We ran BEEF-vdW on rescaled rev-vdW-DF2 geometries on atomic fluorine incorporated interstitially just below the Si-terminated (110) facet of Mo3Si (weakest-bound F at 4.4 atoms/nm² (3/cell), most stable site at 2.15–4.3 Å depth, others still adsorbed) (remark: the same calculation in rev-vdW-DF2 missed its lab check on pure metals) and found that its energy relative to F on the surface is 5.43 eV.